DFT results

- amorphous HfO$_2$ with a surface OH density of 6.7 nm⁻², Nb atom (bonded to 5 Cl, and to O of the surface) of intact adsorbed NbCl5, coverage 0.84 per nm²: r²SCAN+rVV10 (remark: one small patch, and a learned potential made the glass; a bond of the surface opens) minimum bond distance r$_{min}$(Nb–Cl) 2.31 Å, maximum bond distance r$_{max}$(Nb–Cl) 2.65 Å, bond length between adsorbate Nb and surface O 1.87 Å, z coordinate relative to the highest non-hydrogen atom of the slab without adsorbate 1.8 Å